First-principles data

- aqueous [Hf(HPO4)2(OH)(H2O)2]⁻, pentagonal bipyramidal, singlet, ligand bound by 4 phosphoryl O, protonated at phosphoryl O ×2; ligand, in any protonation state: phosphate: B3LYP-D4/C-PCM with 12 explicit outer waters mean bond length from Hf to the ligand's phosphoryl O 2.198 Å, mean bond length from Hf to hydroxide 2.003 Å, mean bond length from Hf to water 2.253 Å, number of hydrogen bonds donated to the outer waters 7, number of hydrogen bonds accepted from the outer waters 11